Computed values

* In3Ga2Al3N8 [P3m1], neutral Al-on-Ga antisite (site 2 of 2), 48-atom cell, from the pure elements: DFT-PBEsol defect formation energy -1.70 eV
* ordered AlAs0.5Sb0.5 [P3m1], neutral As vacancy (site 2 of 3), 48-atom cell, from the pure elements: PBEsol+D3(BJ) (remark: doubtful: it includes the strain energy of another functional's geometry) defect formation energy 3.38 eV
* ordered Hf0.75Zr0.25O2 [P-4m2], neutral O vacancy (site 2 of 4), 48-atom cell, from the pure elements: MACE-MPA-0 (machine-learned potential) defect formation energy 4.39 eV
* LiGaSiO4 [C2/m], neutral H interstitial, 28-atom cell, from the pure elements: MACE-MPA-0 (machine-learned potential) defect formation energy 0.83 eV
* KYPt2P2 [Pmm2], neutral K vacancy, 24-atom cell, from the pure elements: DFT-PBE defect formation energy 1.41 eV
* HfZrPtS6, neutral Hf vacancy in a sheet, 36-atom cell, from the pure elements: PET-MAD-S 1.6 (machine-learned potential) defect formation energy 9.52 eV
* LaLuO3 [P-3m1], neutral Lu vacancy, 30-atom cell, from the pure elements: SevenNet-0 (machine-learned potential) defect formation energy 12.02 eV
* fcc Al, neutral H interstitial, 27-atom cell, from the pure elements: PET-OMAD-S (machine-learned potential) defect formation energy 0.72 eV